Simulation summary

Crystal  Space group  System  Theory  Remark  Result
Cu2Ga6As3PTe4  Fmm2  -  PBEsol  doubtful: the gap is so narrow that the bands may be crossed or inverted  calculated band gap 0.06 eV
BaAl2Ge2  I4/mmm  (100) surface, 8.5 Å film  r2SCAN  -  electron work function 3.77 eV